## amorphous Ga-Zn oxide (Ga:Zn = 5:1), Ga atom (with a share of the trapped electrons; neighbours O at 1.89, 1.94 and 1.95 Å; nearest metal Ga at 2.49 Å; 2.39 Å from the defect) at interstitial H (charge -1; as a hydroxyl; nearest metals Ga at 2.4 Å, Ga at 2.5 Å, Ga at 2.6 Å, Ga at 2.6 Å and Ga at 2.9 Å)
HSE06 ΔSCF on r2SCAN geometries results
remark: not checked against measurements; a learned potential made the glass; metals trap two of the electrons; includes a lasting rearrangement of the glass; without the cell's charged background, about 0.2 eV higher per unit of positive charge
Ga 2p core-level binding energy shift relative to the Ga average in the defect-free film: -0.16 eV

## amorphous In-Ga mixed oxide with a molar In-to-Ga ratio of 1:5, Ga atom (neighbours O at 1.80, 1.84, 1.84 and 1.85 Å; nearest metal Ga at 2.90 Å; 2.68 Å from the defect) at an O vacancy (charge +2; the missing O was bonded to 3 Ga; nearest metals Ga at 2.1 Å, Ga at 2.3 Å, Ga at 2.7 Å, Ga at 2.7 Å and Ga at 3.8 Å)
r2SCAN ΔSCF results
remark: not checked against measurements; a learned potential made the glass; without the cell's charged background, about 0.2 eV higher per unit of positive charge
Ga 2p core-level binding energy shift relative to the Ga average in the defect-free film: 0.37 eV

## amorphous InGaZnO4 of low density (4.75 g/cm³), Ga atom (neighbours O at 1.86, 1.89 and 1.90 Å; H at 1.57 Å; nearest metal In at 3.00 Å; 1.57 Å from the defect) at an O vacancy holding one H (charge -1; as H on metal; the missing O was bonded to 2 In, 1 Ga and 1 Zn; nearest metals In at 1.7 Å, Ga at 2.0 Å, In at 2.4 Å, Zn at 2.7 Å and Zn at 3.4 Å)
HSE06 ΔSCF on r2SCAN geometries results
remark: not checked against measurements; a learned potential made the glass; it may ionize in a larger cell; metals trap two of the electrons, and in HSE06 such forms are almost never as stable as charge +1; without the cell's charged background, about 0.2 eV higher per unit of positive charge
Ga 2p core-level binding energy shift relative to the Ga average in the defect-free film: 0.09 eV

## amorphous indium gallium zinc oxide with an atomic ratio of In:Ga:Zn = 2:1:1, metal atom (of those within 4 Å) whose 1s level changes most at an O vacancy (charge +2)
HSE06 ΔSCF on r2SCAN geometries results
remark: not checked against measurements; a learned potential made the glass; without the cell's charged background, about 0.2 eV higher per unit of positive charge; most sites include a lasting rearrangement of the glass
site-averaged Ga 2p CLS (5 Ga sites, site BE minus mean Ga BE in the defect-free film): 0.42 eV
lowest Ga 2p chemical shift from the mean gallium binding energy in the defect-free film (5 sites where the atom is gallium): -0.15 eV
Ga 2p core-level binding energy shift relative to the Ga average in the defect-free film (maximum over 5 sites where the atom is Ga): 0.98 eV

## amorphous In-Ga oxide (In:Ga = 1:1), Ga atom (with a share of the trapped electrons; neighbours O at 1.86, 1.87 and 1.91 Å; nearest metal In at 2.60 Å; 4.75 Å from the defect) at interstitial H (charge -1; as a hydroxyl; nearest metals In at 2.4 Å, Ga at 2.6 Å, In at 2.8 Å, Ga at 3.1 Å and Ga at 3.3 Å)
LAK ΔSCF on r2SCAN geometries results
remark: not checked against measurements; a learned potential made the glass; metals trap two of the electrons, and in HSE06 such forms are almost never as stable as charge +1; without the cell's charged background, about 0.2 eV higher per unit of positive charge
Ga 2p core-level binding energy shift relative to the Ga average in the defect-free film: -0.47 eV

## Al2O3 on (0001)-oriented GaN, Ga atom (bonded to 3 N at 1.95 to 1.97 Å and 1 O at 1.96 Å; 5.3 Å from the defect's centre; 0.8 Å into the GaN from the interface at the Ga face (0001) of GaN) at a Ga vacancy (charge 0; spin moment 3 μB; 6.1 Å into the GaN from the interface at the Ga face (0001) of GaN) in a stack
HSE06 ΔSCF results
remark: atoms' shifts narrowly missed their lab check; one small model of the interface; the glass has partly ordered; the mean of any spin-split line
Ga 2p CLS vs. the same atom with the defect absent: -0.04 eV

## HfZrO4 (Pc), Ga on Hf's site next to N on O's site, polar orthorhombic phase, Hf and Zr in alternate (001) planes, charge +2, on the O site with 2 Hf at 2.12 to 2.24 Å and 2 Zr at 2.15 to 2.26 Å, atom: Ga with 4 O at 1.85 to 2.02 Å and 1 N at 1.96 Å, part of the defect
PBEsol ΔSCF on r2SCAN geometries results
remark: such values missed their lab check, which had only other elements
Ga 2p BE shift referenced to the gallium-on-hafnium defect with charge -1: 0.31 eV

## amorphous In-Ga-Zn oxide (In:Ga:Zn = 1:4:1), Ga atom (neighbours O at 1.83, 1.83, 1.86 and 1.97 Å; nearest metal Zn at 3.08 Å; 2.37 Å from the defect) at interstitial H (charge +1; as a hydroxyl; nearest metals Ga at 2.4 Å, Ga at 2.4 Å, Ga at 2.7 Å, In at 3.1 Å and Ga at 3.1 Å)
LAK ΔSCF on r2SCAN geometries results
remark: not checked against measurements; a learned potential made the glass; without the cell's charged background, about 0.2 eV higher per unit of positive charge
Ga 2p core-level binding energy shift relative to the Ga average in the defect-free film: 0.39 eV

## amorphous indium gallium zinc oxide with an atomic ratio of In:Ga:Zn = 1:2:1, Ga atom (neighbours O at 1.80, 1.85 and 1.86 Å; H at 1.58 Å; nearest metal Zn at 2.98 Å; 1.58 Å from the defect) at an O vacancy with one H 2.4 Å away (charge -1; as H on metal; the missing O was bonded to 3 Ga; the metals nearest to the vacant site are Ga at 1.4 Å, Zn at 2.0 Å, Ga at 2.3 Å, Zn at 3.0 Å and Ga at 3.2 Å)
HSE06 ΔSCF on r2SCAN geometries results
remark: not checked against measurements; a learned potential made the glass; metals trap two of the electrons, and in HSE06 such forms are almost never as stable as charge +1; without the cell's charged background, about 0.2 eV higher per unit of positive charge
Ga 2p core-level binding energy shift relative to the Ga average in the defect-free film: -0.24 eV

## monoclinic gallium sesquioxide, sulfur substitutional on oxygen, charge +4, on the O site with 3 Ga at 1.84 to 1.94 Å, atom: Ga with 4 O at 1.86 to 2.06 Å and 1 S at 2.39 Å, 2.3 Å from the defect
HSE06 ΔSCF on r2SCAN geometries results
remark: such values missed their lab check, which had only other elements; metastable, as the same atoms form a lower defect
Ga 2p BE shift referenced to the same crystallographic site in the pristine host: 2.12 eV
Ga 2p binding energy minus its site-averaged value in the defect-free lattice: 2.08 eV

## amorphous indium gallium zinc oxide with an atomic ratio of In:Ga:Zn = 4:1:1, Ga atom (neighbours O at 1.83, 1.84 and 1.91 Å; H at 1.57 Å; nearest metal Ga at 2.98 Å; 1.57 Å from the defect) at an O vacancy with one H 3.5 Å away (charge -1; as H on metal; the missing O was bonded to 2 In and 1 Ga; the metals nearest to the vacant site are In at 1.7 Å, In at 1.8 Å, In at 2.1 Å, In at 3.0 Å and In at 3.6 Å)
r2SCAN ΔSCF results
remark: not checked against measurements; a learned potential made the glass; it may ionize in a larger cell; metals trap two of the electrons, and in HSE06 such forms are almost never as stable as charge +1; without the cell's charged background, about 0.2 eV higher per unit of positive charge
Ga 2p core-level binding energy shift relative to the Ga average in the defect-free film: -0.25 eV

## Al0.25Ga0.75N coherently grown on (0001)-oriented GaN, Ga atom (bonded to 3 N at 1.93 to 1.94 Å; 2.0 Å from the defect's centre; 4.2 Å into the GaN from the interface at the N face (000-1) of GaN) at an N vacancy (charge +1; 3.6 Å into the GaN from the interface at the N face (000-1) of GaN) in a stack
r2SCAN ΔSCF on HSE06 geometries results
remark: atoms' shifts narrowly missed their lab check; one small model of the interface; the alloy is an ordered stand-in
Ga 2p CLS vs. the same atom with the defect absent: 0.54 eV

## amorphous Ga-Zn mixed oxide with a molar Ga-to-Zn ratio of 2:1, Ga atom (neighbours O at 1.95, 1.95, 1.96 and 1.99 Å; H at 1.69 Å; nearest metal Ga at 2.67 Å; 1.69 Å from the defect) at an O vacancy with one H 2.0 Å away (charge -1; as H on metal; the missing O was bonded to 2 Ga and 2 Zn; the metals nearest to the vacant site are Ga at 1.5 Å, Zn at 1.6 Å, Ga at 2.0 Å, Zn at 2.7 Å and Zn at 2.8 Å)
LAK ΔSCF on r2SCAN geometries results
remark: not checked against measurements; a learned potential made the glass; metals trap two of the electrons; without the cell's charged background, about 0.2 eV higher per unit of positive charge
Ga 2p core-level binding energy shift relative to the Ga average in the defect-free film: -0.44 eV

## amorphous indium gallium zinc oxide with an atomic ratio of In:Ga:Zn = 5:1:6, Ga atom (neighbours O at 1.84, 2.01, 2.04 and 2.07 Å; H at 1.68 Å; nearest metal Zn at 2.80 Å; 1.68 Å from the defect) at an O vacancy holding two H (charge +2; as one H on metal and a hydroxyl; the missing O was bonded to 2 In and 1 Ga; nearest metals Ga at 1.8 Å, In at 2.3 Å, In at 2.4 Å, Zn at 3.4 Å and Zn at 3.7 Å)
r2SCAN ΔSCF results
remark: not checked against measurements; a learned potential made the glass; without the cell's charged background, about 0.2 eV higher per unit of positive charge
Ga 2p core-level binding energy shift relative to the Ga average in the defect-free film: 0.20 eV

## amorphous Ga-Zn mixed oxide with a molar Ga-to-Zn ratio of 1:5, Ga atom (neighbours O at 1.82, 1.83, 1.87 and 1.89 Å; nearest metal Zn at 2.63 Å), defect-free, quenched sample 5
LAK ΔSCF on r2SCAN geometries results
remark: not checked against measurements; a learned potential made the glass
Ga 2p core-level binding energy shift relative to the Ga average in the defect-free film: 0.04 eV

## a-HfO2-coated a-InGaZnO4, Ga atom (bonded to 3 O at 1.91 to 2.00 Å and 1 In at 2.96 Å; 1.6 Å from the defect's centre; 6.6 Å into the amorphous InGaZnO4 from the other interface) at an O vacancy (charge 0; 6.5 Å into the amorphous InGaZnO4 from the interface) in a stack
HSE06 ΔSCF results
remark: atoms' shifts narrowly missed their lab check; one small model of the interface
Ga 2p CLS vs. the same atom with the defect absent: -0.51 eV

## amorphous In-Ga-Zn oxide (In:Ga:Zn = 10:1:1), Ga atom (with a share of the trapped electrons; neighbours O at 1.84, 1.86 and 1.94 Å; nearest metal In at 2.76 Å; 1.69 Å from the defect) at an O vacancy (charge 0; the missing O was bonded to 2 In, 1 Ga and 1 Zn; nearest metals In at 1.4 Å, Ga at 1.7 Å, In at 2.5 Å, Zn at 2.6 Å and In at 3.5 Å)
LAK ΔSCF on r2SCAN geometries results
remark: not checked against measurements; a learned potential made the glass
Ga 2p core-level binding energy shift relative to the Ga average in the defect-free film: -0.66 eV

## amorphous indium gallium zinc oxide with an atomic ratio of In:Ga:Zn = 1:3:2, Ga atom (neighbours O at 1.83, 1.86 and 1.96 Å; H at 1.56 Å; nearest metal Ga at 2.90 Å; 1.56 Å from the defect) at an O vacancy holding two H (charge +2; as one H on metal and a hydroxyl; the missing O was bonded to 2 Ga and 2 Zn; nearest metals Zn at 1.5 Å, Ga at 1.9 Å, Zn at 2.2 Å, Ga at 2.3 Å and Ga at 3.3 Å)
HSE06 ΔSCF on r2SCAN geometries results
remark: not checked against measurements; a learned potential made the glass; without the cell's charged background, about 0.2 eV higher per unit of positive charge
Ga 2p core-level binding energy shift relative to the Ga average in the defect-free film: 0.54 eV

## amorphous In-Ga mixed oxide with a molar In-to-Ga ratio of 2:1, Ga atom (neighbours O at 1.85, 1.90 and 1.98 Å; H at 1.57 Å; nearest metal Ga at 3.10 Å; 1.57 Å from the defect) at interstitial H (charge -1; as H on metal; nearest metals Ga at 1.6 Å, In at 2.5 Å, In at 2.8 Å, In at 3.0 Å and Ga at 3.2 Å)
r2SCAN ΔSCF results
remark: not checked against measurements; a learned potential made the glass; usually not the lowest form at this charge; without the cell's charged background, about 0.2 eV higher per unit of positive charge
Ga 2p core-level binding energy shift relative to the Ga average in the defect-free film: -0.32 eV

## amorphous indium gallium zinc oxide with an atomic ratio of In:Ga:Zn = 3:2:1, Ga atom (neighbours O at 1.80, 1.81, 1.82 and 1.84 Å; nearest metal Zn at 3.01 Å; 3.75 Å from the defect) at an O vacancy (charge +2; the missing O was bonded to 1 In and 2 Ga; nearest metals In at 2.2 Å, Ga at 2.4 Å, Ga at 3.2 Å, In at 3.7 Å and Ga at 3.8 Å)
HSE06 ΔSCF on r2SCAN geometries results
remark: not checked against measurements; a learned potential made the glass; without the cell's charged background, about 0.2 eV higher per unit of positive charge
Ga 2p core-level binding energy shift relative to the Ga average in the defect-free film: -0.08 eV

## Si3N4/Al0.25Ga0.75N structure with polar interfaces, Ga atom (bonded to 3 N at 1.95 to 2.02 Å; 1.8 Å from the defect's centre; 4.0 Å into the Al0.25Ga0.75N from the interface at the N face (000-1) of Al0.25Ga0.75N) at an N vacancy (charge -1; 3.3 Å into the Al0.25Ga0.75N from the interface at the N face (000-1) of Al0.25Ga0.75N) in a stack
r2SCAN ΔSCF on HSE06 geometries results
remark: atoms' shifts narrowly missed their lab check; one small model of the interface
Ga 2p CLS vs. the same atom with the defect absent: -0.46 eV

## Al2O3 on gallium-terminated (001) GaSb, Ga atom (bonded to 4 Sb at 2.63 to 2.67 Å; 6.7 Å into the GaSb from the interface) in a stack
HSE06 ΔSCF results
remark: atoms' shifts narrowly missed their lab check; one small model of the interface
core-level shift (CLS) of Ga 2p from its mean binding energy at interior sites of the GaSb: 0.02 eV

## a-Al2O3-coated a-InGaZnO4, Ga atom (bonded to 4 O at 1.82 to 1.87 Å; 1.8 Å from the defect's centre; 2.5 Å into the amorphous InGaZnO4 from the interface) at an O vacancy (charge +2; 3.9 Å into the amorphous InGaZnO4 from the interface) in a stack
PBEsol ΔSCF on HSE06 geometries results
remark: atoms' shifts narrowly missed their lab check; one small model of the interface; includes a wider rearrangement of the stack; an unsure alignment
Ga 2p binding energy shift relative to the average inside the defect-free amorphous InGaZnO4: -0.09 eV
Ga 2p initial-state shift with respect to the average binding energy in the interior of the amorphous InGaZnO4 without the defect: -0.04 eV
Ga 2p binding energy shift arising from final-state effects, relative to the average line inside the amorphous InGaZnO4 in the absence of the defect: -0.05 eV

## amorphous Ga-Zn mixed oxide with a molar Ga-to-Zn ratio of 1:1, Ga atom (neighbours O at 1.82, 1.84, 1.90 and 1.95 Å; nearest metal Ga at 3.06 Å; 2.1 Å from the defect) at an O vacancy (charge +2; the missing O was bonded to 2 Ga and 1 Zn; nearest metals Zn at 2.1 Å, Ga at 2.1 Å, Ga at 2.5 Å, Ga at 3.1 Å and Ga at 3.7 Å)
r2SCAN ΔSCF results
remark: not checked against measurements; a learned potential made the glass; includes a lasting rearrangement of the glass; without the cell's charged background, about 0.2 eV higher per unit of positive charge
Ga 2p core-level binding energy shift relative to the Ga average in the defect-free film: 0.69 eV

## gallium mononitride, rhodium interstitial defect, charge -1, atom: Ga with 2 N at 1.87 to 1.91 Å and 1 Rh at 2.16 Å, 2.2 Å from the defect
r2SCAN ΔSCF results
remark: such values missed their lab check, which had only other elements
Ga 2p BE shift vs. pristine crystal: -0.53 eV
initial-state term of ΔEB(Ga 2p) (defective minus perfect crystal): -0.12 eV
ΔEB(Ga 2p) due to final-state effects (vs. the pristine host): -0.41 eV

## amorphous In-Ga mixed oxide with a molar In-to-Ga ratio of 1:2, Ga atom (neighbours O at 1.81, 1.95 and 1.96 Å; H at 1.51 Å; nearest metal Ga at 2.79 Å; 1.51 Å from the defect) at an O vacancy with one H 3.4 Å away (charge +1; as H on metal; the missing O was bonded to 1 In and 3 Ga; the metals nearest to the vacant site are Ga at 1.8 Å, Ga at 2.0 Å, Ga at 2.2 Å, In at 2.7 Å and Ga at 3.3 Å)
HSE06 ΔSCF on r2SCAN geometries results
remark: not checked against measurements; a learned potential made the glass; without the cell's charged background, about 0.2 eV higher per unit of positive charge
Ga 2p core-level binding energy shift relative to the Ga average in the defect-free film: -0.49 eV

## SiO2/GaN structure with polar interfaces, Ga atom (bonded to 3 N at 1.90 to 1.91 Å and 1 S at 2.25 Å; bonded to the added S; 1.5 Å into the GaN from the interface at the N face (000-1) of GaN) at an N dangling bond (backed by three Ga) with S in place of the N (charge 0; 0.4 Å into the GaN from the interface at the N face (000-1) of GaN) in a stack
PBEsol ΔSCF on HSE06 geometries results
remark: atoms' shifts narrowly missed their lab check; one small model of the interface
Ga 2p binding energy minus its average over interior sites of the GaN without the defect: 0.05 eV
Ga 2p binding energy shift due to initial-state effects, relative to the line averaged over the GaN interior before the defect is introduced: 0.11 eV
Ga 2p core-level shift due to final-state screening, measured from the interior average of the GaN with the defect absent: -0.06 eV